HSE06 hybrid DFT predicts that B2GeMgO6 (space group R-3, rhombohedral) has an ε∞ of 3.09, an optical index n of 1.76, a birefringence of 0.119, a below-bandgap Fresnel reflectance of 0.076 and an electronic polarisability of 8.52 Å³ per formula unit. r2SCAN meta-GGA gives YSc(AsO4)2 (space group I-4m2) an ε∞ of 3.59, an ε_ion of 8.39, an optical index n of 1.90, a birefringence of 0.140, a below-bandgap Fresnel reflectance of 0.096 and an electronic polarisability of 16.4 Å³ per formula unit. HSE06 hybrid DFT gives CuFeO3SSr2 (space group P4/nmm, tetragonal) an ε∞ of 4.95, an optical index n of 2.23, a birefringence of 0.119, a below-bandgap Fresnel reflectance of 0.144 and an electronic polarisability of 16.1 Å³ per formula unit. r2SCAN and r2SCAN+rVV10 predicts that V2MoO8 (space group Cmm2) (remark: has imaginary modes) has an ε∞ of 5.85, an optical index n of 2.42, a birefringence of 0.677, a below-bandgap Fresnel reflectance of 0.172, an electronic polarisability of 20.9 Å³ per formula unit and a highest polar longitudinal optical phonon frequency of 1070 cm^-1. HSE06 hybrid DFT predicts that 57R-SiC (space group R3m) has an ε∞ of 6.45, an optical index n of 2.54, a birefringence of 0.036, a below-bandgap Fresnel reflectance of 0.189 and an electronic polarisability of 3.18 Å³ per formula unit. Measurements on SiC (moissanite, P63mc) find a refractive index of 2.69 (single crystal). Measurements on SiC (α (4H or 6H)) find a size of the birefringence of 0.043 (single crystal, at 589 nm). Measurements on SiC (α) find an electronic permittivity of 6.7 (from n squared). r2SCAN meta-GGA gives Sr3Ga2P4 (space group C2/c) an ε∞ of 8.18, an ε_ion of 8.25, an optical index n of 2.86, a birefringence of 0.202, a below-bandgap Fresnel reflectance of 0.232 and an electronic polarisability of 37.8 Å³ per formula unit. r2SCAN meta-GGA gives H4Li3Rh (space group Cmcm, orthorhombic) an ε∞ of 13.6, an ε_ion of 6.52, an optical index n of 3.69, a birefringence of 3.432, a below-bandgap Fresnel reflectance of 0.329 and an electronic polarisability of 14.1 Å³ per formula unit. r2SCAN+U and HSE06 predicts that CrO3Pu (space group Pnma, orthorhombic) has an ε∞ of 5.39, an ε_ion of 16.0, an optical index n of 2.32, a birefringence of 0.052, a below-bandgap Fresnel reflectance of 0.158 and an electronic polarisability of 8.13 Å³ per formula unit.